DFT results

compound  symmetry  case  theory  remark  result  measured
HgSbO3  P4_12_12  -  r2SCAN  -  mean atomic volume 14 Å^3/atom  -
MgGa2GeN4  Cmc2_1  -  r2SCAN  -  net magnetization 0.0 μ_B/atom  -
CsAuSiTe3  P2_13  -  r²SCAN+rVV10  -  ρ_calc 5.73 g cm⁻³; energy above the lowest-energy combination of other phases 90 meV per atom; cohesive energy per atom 3.21 eV/atom  -
NaCa3Y4Ir16  P-43m  -  r2SCAN  the magnetic order is undecided  net magnetization 0.1 μ_B/atom  -
Ba4Sr7GaSb9  Iba2  -  r²SCAN+rVV10  -  mean atomic volume 36 Å^3/atom  -
NaBa2CaHf3TaO12  P1  temperature: 300  r2SCAN  -  phonon thermal conductivity κph in the direction where it is highest, from the Boltzmann equation with r2SCAN at room temperature 1.88 W m⁻¹ K⁻¹; direction-averaged phonon thermal conductivity of the isotopically pure crystal at room temperature from the Boltzmann transport equation with r2SCAN 1.79 W m⁻¹ K⁻¹; proportion of heat-carrying phonon scattering due to four-phonon interactions in an r2SCAN BTE calculation at room temperature 21.4 %; thermal-conductivity-weighted median phonon mean free path at room temperature from r2SCAN BTE calculations 2.0 nm; BTE-calculated LTC along the a axis at room temperature using r2SCAN 1.65 W m⁻¹ K⁻¹; phonon thermal conductivity along b at room temperature from r²SCAN Boltzmann transport calculations 1.87 W m⁻¹ K⁻¹  -
WZ InP (11-20) surface  -  -  r²SCAN+rVV10  -  surface energy γ 0.8 J/m2  InP (F-43m): surface energy 0.86 J/m² (single crystal, (110) face, indentation bend fracture)
GaP  P4_2/mnm  temperature: 300, bands: hse06, carriers: holes, doping: 19  r²SCAN's bands fitted to HSE06's (with spin-orbit coupling)  -  band-gap energy of the bands employed, from HSE06 with spin-orbit coupling (SOC) 1.83 eV  -